Formula, Case, Functional, Transition level above valence band (0/-1) [eV], Transition level below conduction band (0/-1) [eV]
wurtsalt ZnZrN2, Zn-site Li, r2SCAN with HSE06 band edges, 0.01, 3.20